r2SCAN+rVV10 predicts that the reaction O-[C6H12BO2]* + MoCl5 → O-MoCl4* + [C6H12BO2]Cl at a full inhibitor layer of pinacolborane (bound by HBpin + H* → BC6H12O2* + H2; 2.8 per nm²), less one molecule per cell, on amorphous SiO2 with 4.1 OH/nm² (1.45 nm² cell) (remark: one patch of a glass that a learned potential made; the slab has a lower form) has a TS bond length of the reacting B–Cl pair of 1.90 angstrom, a TS bond length of the reacting Mo–O pair of 2.05 angstrom, a TS bond length of the reacting B–O pair of 2.08 angstrom and a TS bond length of the reacting Mo–Cl pair of 2.51 angstrom.